First-principles data

With r2SCAN, we obtain for a free-standing (110) nanofilm (thickness 1.13 nm) of cubic cobalt disilicide (space group Fm-3m) (6 atomic layers, with 5 Cl atoms/nm² adsorbed in an ordered layer on the top face, 300 K, current along [001]) (remark: not checked against measurements) a ballistic conductance per width of 4.83 G₀/nm, a ballistic conductance per cross-sectional area of 0.332 ×10¹⁵ S/m², a ratio to the bulk's ballistic conductance per area of 0.419, a ratio to the bulk's conductivity (at the same constant relaxation time) of 0.186 and a ratio to the clean film's ballistic conductance (along the same crystal direction) of 0.884.

With PBEsol on rescaled r2SCAN geometries, we obtain for a free-standing (11-20) nanofilm (thickness 1.05 nm) of trigonal Al<sub>3</sub>Pd<sub>2</sub> (space group P-3m1) (5 atomic layers, 300 K, current along [0001]) (remark: not checked against measurements) a ballistic conductance per width (Fermi level shifted by -0.2 eV) of 8.26 G₀/nm, a ballistic conductance per width (Fermi level shifted by -0.1 eV) of 7.58 G₀/nm, a ballistic conductance per width (Fermi level shifted by +0.1 eV) of 6.06 G₀/nm and a ballistic conductance per width (Fermi level shifted by +0.2 eV) of 6.06 G₀/nm.

Calculations on a free-standing (111) nanofilm (thickness 2.96 nm) of cubic tantalum (space group Im-3m) (31 atomic layers, 300 K, current along [1-21]) with PBEsol on rescaled r2SCAN geometries (remark: not checked against measurements; functionals differ widely on its moments) yield a ballistic conductance per width of 30.0 G₀/nm, a ballistic conductance per cross-sectional area of 0.791 ×10¹⁵ S/m², a ratio to the bulk's ballistic conductance per area of 0.437 and a ratio to the bulk's conductivity (at the same constant relaxation time) of 0.216.

With PBEsol on rescaled r2SCAN geometries, we obtain for a free-standing (10-11) nanofilm (thickness 0.74 nm) of hexagonal vanadium disilicide (space group P6<sub>2</sub>22) (16 atomic layers, both faces Si-terminated and cut 0.60 Å above the next Si layer, 300 K, current along [1-210]) (remark: not checked against measurements; functionals differ widely on its moments) a ballistic conductance per width of 2.74 G₀/nm, a ballistic conductance per cross-sectional area of 0.287 ×10¹⁵ S/m², a ratio to the bulk's ballistic conductance per area of 0.668 and a ratio to the bulk's conductivity (at the same constant relaxation time) of 0.363.